{"compound": "a free-standing (001) film of 6 cation layers cut from antipolar orthorhombic (Pbca) HfO2", "system": "indexed on a 10.0 × 5.2 × 5.0 Å cell, bare, doped with 1 La for Hf and 1 interstitial H per 52 Å² cell, dopants in the outermost cation layer", "method": "r2SCAN on r2SCAN+rVV10 geometries", "remark": "not checked against measurements", "solution energy E_sol referenced to h-La2O3, H2O and m-HfO2 [eV per La]": -2.300, "change in vacuum-level offset upon doping (face nearer the dopants minus far face) [eV]": -1.39}
{"compound": "a free-standing (10-10) film of 6 cation layers cut from wurtzite (P63mc) AlN", "system": "3×2 cell, bare, doped with 1 La for Al per 92 Å² cell, dopants in the outermost cation layer", "method": "one-shot HSE06 on r2SCAN+rVV10 orbitals and geometries", "remark": "not checked against measurements", "solution energy (taking up rock-salt LaN and giving off wurtzite AlN) [eV per La]": -1.268}